{"formula": "gaseous Mo(CO)2(N2)", "case": "name: dicarbonyl(dinitrogen)molybdenum", "xc": "ωB97X-D3(BJ)", "zero-point energy EZP [eV]": 0.686, "lowest harmonic vibrational wavenumber [cm-1]": 88, "highest vibrational frequency in the harmonic approximation [cm-1]": 2311}
{"formula": "low-density a-InGaZnO4 model with ρ = 5.24 g·cm⁻³", "case": "O atom (neighbours Zn at 1.93 Å (which has 3 O), In at 2.11 Å (5 O), In at 2.14 Å (5 O); 3.42 Å from the defect) at an O vacancy (charge +2; the missing O was bonded to 2 Ga and 1 Zn; nearest metals Ga at 2.2 Å, Zn at 2.3 Å, Ga at 2.6 Å, Zn at 3.0 Å and Ga at 3.3 Å)", "xc": "HSE06 ΔSCF on r²SCAN geometries", "remark": "not checked against measurements; a learned potential made the glass; the structure isn't a minimum in HSE06; includes a lasting rearrangement of the glass; without the cell's charged background, about 0.2 eV higher per unit of positive charge", "EB(O 1s) − ⟨EB(O 1s, defect-free film)⟩ [eV]": -1.04}
{"formula": "cubic yttria", "sg": "No. 206", "case": "oxygen-site vacancy (V(O)), net spin 0 μB at charge +2 and 1 μB at charge +1", "xc": "DD-r²SCAN", "remark": "such values missed their lab check", "Eem for electron capture at q = +2 (vertical, if radiative) [eV]": 2.08, "vertical photoionisation energy for electron release from charge state +1 [eV]": 4.22}
{"formula": "otherwise H-covered Si(001)-(2×1) with SB steps (rebonded)", "case": "reaction GeH3* + H* → GeH2* + H2(g) (elimination from an adsorbed fragment; the group's H leaves with the other site's H, and its Ge atom bonds to that site) at two neighbouring rebonded atoms at a step's foot (Si-GeH3 and Si-H), 4.73 nm² cell", "xc": "rev-vdW-DF2//r²SCAN+rVV10", "remark": "not checked against measurements", "reaction energy with products at infinite separation [eV]": 0.94, "surface reaction energy excluding product desorption [eV]": 0.87, "desorption energy of the gas-phase product [eV]": 0.07}
{"formula": "a-Si3N4 slab terminated by NH2 (4.3 nm⁻²) and NH (4.3 nm⁻²)", "case": "reaction C3H7Cl2Si* + H2O → C3H8Cl2OSi + H* at a full inhibitor layer of trichloro(propyl)silane (bound by Si(nPr)Cl3 + H* → SiC3H7Cl2* + HCl; 2.6 per nm²), 1.16 nm² cell, gas at 10 Pa", "xc": "transition-state theory on rev-vdW-DF2//r²SCAN+rVV10", "remark": "r2SCAN+rVV10 missed its lab check on layers' densities and losses; a higher saddle may lie on the way; its edge-sharing tetrahedra may be unusually reactive; one patch of a glass that a learned potential made; the loss may only thin the layer; the slab has a lower form", "log10 of the net rate per site in s⁻¹ at 150 °C, ignoring competing reactions": -8.6, "log10 of the net rate per site in s⁻¹ at 250 °C, ignoring competing reactions": -6.9, "log10 of the net rate per site in s⁻¹ at 350 °C, ignoring competing reactions": -5.6, "log10 of the net rate per site in s⁻¹ at 450 °C, ignoring competing reactions": -4.7}
{"formula": "Sn at the Σ3 (110) twist grain boundary in bcc Mo", "case": "one solute atom per 0.84 nm²", "xc": "RPBE", "remark": "only its sign in r2SCAN was checked against measurements", "change in Griffith work of interfacial separation per solute atom (Rice-Wang, negative if embrittling), solute at the energetically preferred site on either fracture surface [eV]": -2.16}
{"formula": "triclinic ordered Hf0.5Zr0.5O2", "sg": "No. 2", "case": "substitutional titanium impurity at the hafnium site (Ti(Hf)), an ordered alloy", "xc": "HSE06", "remark": "less sure for a partly filled d or f shell; the host's gap may be too narrow; this method missed its lab check", "(-1/0) defect level above the top of the valence band [eV]": 3.74, "(-1/0) defect level below the bottom of the conduction band [eV]": 1.71}
{"formula": "NiB", "sg": "Cmcm", "xc": "TASK", "remark": "not checked against measurements", "SF, summed over both spins [Å⁻²]": 28.8, "Fermi velocity averaged over the Fermi surface [×10⁵ m/s]": 6.07, "density of states at the Fermi level [states/(eV atom)]": 0.251}
{"formula": "4H-SiC", "sg": "P63mc", "case": "Rh on Si's site, on the hexagonal site of Si, net spin 2 μB at charge -1 and 3 μB at charge -2", "xc": "HSE06", "remark": "such values missed their lab check", "relaxation energy in charge state -1, from the equilibrium geometry of charge state -2 [eV]": 0.30, "Huang–Rhys S of the final charge state -1 after a vertical transition at the geometry of charge state -2": 4.0, "effective phonon energy at charge -1, -1/-2 configuration coordinate [meV]": 65, "relaxation energy in charge state -2, from the equilibrium geometry of charge state -1 [eV]": 0.31, "Huang–Rhys S of the final charge state -2 after a vertical transition at the geometry of charge state -1": 4.1, "effective phonon energy at charge -2, -1/-2 configuration coordinate [meV]": 67}
{"formula": "a free-standing (100) film of 6 cation layers cut from body-centred tetragonal (P42/mnm) AlN", "case": "indexed on a 5.3 × 5.3 × 3.1 Å cell, bare", "xc": "r²SCAN+rVV10", "remark": "not checked against measurements; the k-mesh can miss a band edge", "Eea relative to the bulk conduction-band edge (mean of both sides) [eV]": 1.72}
{"formula": "amorphous SiO2 with 4.1×10¹⁴ OH/cm²", "case": "reaction O-H* + MoO2Cl2 → O-MoO2Cl* + HCl at a full inhibitor layer of acetic acid (bound by AcOH + OH* → C2H3O2* + H2O; 3.4 per nm²), less one molecule per cell,, 1.45 nm² cell, gas at 10 Pa", "xc": "transition-state theory on optB88-vdW//r²SCAN+rVV10", "remark": "not checked against measurements; an unconfirmed saddle; one patch of a glass that a learned potential made; the slab has a lower form; with estimated vibrations", "Ea(from adsorbed state, 400 °C) in the Arrhenius rate law [eV]": 0.76, "lg(k/s⁻¹) for the reaction starting from the adsorbed state, 400 °C": 7.5, "log10 of the rate constant of the reverse reaction in s⁻¹ at 400 °C": 10.2, "log10 of the reaction probability per impingement at T = 400 °C": -3.9}
{"formula": "Mn on the Ni site at the (110) twin boundary in MnP-type NiSi", "case": "2.94 solute atoms per nm²", "xc": "r²SCAN + Landauer transport", "remark": "this method missed its lab check on pure metals' clean boundaries; the functionals differ widely on the added resistance; what a magnetic solute adds depends strongly on the functional; the functionals differ on the solute's moment; may not be converged", "specific resistance of the spin-up channel [fΩ m²]": 2.67, "spin-down areal resistance [fΩ m²]": 2.89}